DFT results

* ScGa2 in Imma, (001) surface, ending in 2 Ga over Sc: DFT (r2SCAN) vacuum work function 4.47 eV
* ZnRhF₆ (zinc rhodium fluoride) in R3̄, No. 148, (0001) facet, top layer Zn, then 3 F: DFT (r2SCAN) vacuum work function 8.33 eV
* intermetallic Mg₄Ni in I4/m, No. 87, (1 0 0) facet, top layer Mg, then Mg: DFT (r2SCAN) vacuum work function 3.28 eV
* Nb2GeSiSb2 in P-4m2, (101) surface, ending in Sb over Ge: DFT (r2SCAN) vacuum work function 4.77 eV
* HfRh₃B (hafnium rhodium boride) in Pm3̄m, No. 221, (1 1 1) facet, top layer B, then HfRh₃: DFT (r2SCAN) vacuum work function 4.81 eV
* intermetallic ZrVAl in Imma, No. 74, (1 0 1) facet, top layer VAl₂, then Zr: DFT (r2SCAN) vacuum work function 4.47 eV
* Y₂CuGe₆ (yttrium copper germanide) in Amm2, No. 38, (1 0 0) facet, top layer CuGe₄, then Y₂Ge₂: DFT (r2SCAN) vacuum work function 4.89 eV
* La3Co2B2N3 in I4/mmm, (110) surface, ending in La3B2N3 over 2 Co: DFT (r2SCAN) vacuum work function 1.95 eV
* intermetallic La₄Bi₃ in I4̄3d, No. 220, (1 1 0) facet, top layer Bi, then La: r2SCAN+rVV10 vacuum work function 3.57 eV
* Ta₂V₃Si (tantalum vanadium silicide) in P6₃/mmc, No. 194, (112̄0) facet, top layer Ta₂VSi, then 2 V: DFT (r2SCAN) vacuum work function 3.91 eV
* η-carbide-type Ti₄Ir₂O, (1 1 0) facet, top layer Ti₃Ir₂O, then Ti₂Ir: DFT (r2SCAN) vacuum work function 3.85 eV
* Sc₃IrGa₃Ge₂ (scandium iridium gallium germanide) in P6̄2m, No. 189, (101̄0) facet, top layer Sc, then Ge: DFT (r2SCAN) vacuum work function 3.60 eV
* Ce₃Ni₂B₂N₃ in I4/mmm, No. 139, (1 0 1) facet, top layer a half layer of N, then Ce and Ni: DFT (r2SCAN) vacuum work function 3.04 eV
* La₃Pt₂Si₂N₃ in I4/mmm, No. 139, (0 0 1) facet, top layer N, then La: DFT (r2SCAN) vacuum work function 1.83 eV
* cubic perovskite CsYbF3 in Pm-3m, (111) surface, ending in CsF3 over Yb: DFT (r2SCAN) vacuum work function 2.81 eV
* CrB-type CaSi in Cmcm, (001) surface, ending in CaSi over CaSi: DFT (r2SCAN) vacuum work function 3.18 eV
* Ni8Ge in I4/mmm, (100) surface, ending in Ni2Ge over 3 Ni: DFT (r2SCAN) vacuum work function 4.41 eV
* Mn₃B₄ (manganese boride) in Immm, No. 71, (0 1 1) facet, top layer Mn, then B: DFT (r2SCAN) vacuum work function 3.91 eV
* NaCl-type LaTe, (1 0 0) facet, top layer LaTe, then LaTe: r2SCAN+rVV10 vacuum work function 2.86 eV
* Y₄Rh₉Ge₅ (yttrium rhodium germanide) in R3̄m, No. 166, (0001) facet, top layer Y, then 3 Rh: DFT (r2SCAN) vacuum work function 2.52 eV
* Y₂CoB₁₀ (yttrium cobalt boride) in Pbam, No. 55, (0 1 0) facet, top layer B, then B and Y: DFT (r2SCAN) vacuum work function 4.50 eV
* BaRh₂Si₉ (barium rhodium silicide) in C2/c, No. 15, (0 2 1) facet, top layer Si, then BaRh: DFT (r2SCAN) vacuum work function 3.81 eV
* Heusler Ru₂MnGe, (1 1 0) facet, top layer Ru₂MnGe, then Ru₂MnGe: DFT (r2SCAN) vacuum work function 4.57 eV
* Sr₂CoScAsO₃ in P4/nmm, No. 129, (0 0 1) facet, top layer O, then Sr: DFT (r2SCAN) vacuum work function 2.26 eV
* intermetallic WMo₅Al₂ in P4̄m2, No. 115, (1 0 1) facet, top layer 2 Mo, then 2 Mo and WMo: DFT (r2SCAN) vacuum work function 3.82 eV
* Nd₁₀Au₃As₈O₁₀ in I4/m, No. 87, (0 0 1) facet, top layer Au₃As₈, then Nd: DFT (r2SCAN) vacuum work function 5.26 eV
* CaAu3Ga in Pa-3, (100) surface, ending in Au over CaGa: DFT (r2SCAN) vacuum work function 3.69 eV
* Cu₂CdSnTe₂S₂ in Fmm2, No. 42, (0 1 0) facet, top layer CdSnS₂, then Cu₂Te₂: r2SCAN+rVV10 vacuum work function 5.05 eV
* Zr₅Pb₃Sb (zirconium lead antimonide) in P6₃/mcm, No. 193, (101̄0) facet, top layer Zr, then Zr and Pb: DFT (r2SCAN) vacuum work function 3.76 eV
* ZrMnSi₂ (zirconium manganese silicide) in Immm, No. 71, (0 1 1) facet, top layer a half layer of Si, then Zr: DFT (r2SCAN) vacuum work function 3.62 eV
* intermetallic RuAl₆ in Cmcm, No. 63, (1 1 0) facet, top layer Al, then 2 Al: DFT (r2SCAN) vacuum work function 4.32 eV
* intermetallic BaPd₃Sn₂ in P6mm, No. 183, (0001) facet, top layer a half layer of Sn, then 3 Pd: DFT (r2SCAN) vacuum work function 4.49 eV